First-principles data

We ran GGA-PBEsol on the (010) surface of Ag3Zn3Ga2 [C2/m] (6.8 Å film) and found that its surface formation energy is 0.96 J/m².
We ran PET-OMat-S (machine-learned potential) on a (0001)-oriented surface of Rh<sub>2</sub>Sc<sub>3</sub> [P-3m1] (5.5 Å slab) and found that its surface formation energy is 0.83 J/m².
When a (010)-oriented surface of Li<sub>2</sub>FrAs [Pmmn] (14.1 Å slab) is calculated with TM (remark: doubtful: it includes the strain energy of another functional's geometry), the surface formation energy is 0.41 J/m².
When a (11-20)-oriented surface of AlInSc<sub>4</sub> [P-6m2] (4.9 Å slab) is calculated with r²SCAN, the surface formation energy is 1.23 J/m².
We ran optB88-vdW on a (11-20)-oriented surface of BaGeAs [P-6m2] (13.7 Å slab) (remark: doubtful: it includes the strain energy of another functional's geometry) and found that its surface formation energy is 0.38 J/m².
We ran HSE06 on a (100)-oriented surface of TaHf<sub>2</sub>Ca<sub>3</sub>N<sub>6</sub> [C2/m] (20.8 Å slab) (remark: doubtful: it includes the strain energy of another functional's geometry) and found that its surface formation energy is 1.09 J/m².
We ran GGA-PBEsol on a (11-20)-oriented surface of Al<sub>2</sub>GaBP<sub>4</sub> [P3m1] (5.5 Å slab) and found that its surface formation energy is 0.77 J/m².
When a (101)-oriented surface of Hg<sub>2</sub>SiTe<sub>4</sub> [I-42m] (16.7 Å slab) is calculated with PET-MAD-S 1.6 (machine-learned potential), the surface formation energy is 0.16 J/m².